Calculated properties

diamond (Fd-3m) with Bi on 1.56% of the C sites (2.8×10²¹ cm⁻³), periodic array of neutral dopants, at the undoped r2SCAN lattice; r²SCAN (remark: not checked against measurements); computed lattice-strain contribution to the doping-induced band gap change -0.135 eV
GaSb (F-43m) with Cd on 3.12% of the Ga sites (5.5×10²⁰ cm⁻³), periodic array of neutral dopants, at the undoped r2SCAN+rVV10 lattice; r²SCAN (remark: not checked against measurements); computed lattice-strain contribution to the doping-induced band gap change -0.035 eV
GaSb (F-43m) with Sn on 6.25% of the Ga sites (1.1×10²¹ cm⁻³), periodic array of neutral dopants, at the undoped r2SCAN+rVV10 lattice; r²SCAN (remark: not checked against measurements; rough, as the carriers share unlike valleys); computed lattice-strain contribution to the doping-induced band gap change -0.163 eV
Be-doped Si (Fd-3m, 3.9×10²⁰ cm⁻³, 0.781 at.% substitutional Be), periodic dopants in the neutral charge state, lattice vectors of the r2SCAN-relaxed undoped host; r²SCAN (remark: not checked against measurements); computed lattice-strain contribution to the doping-induced band gap change -0.005 eV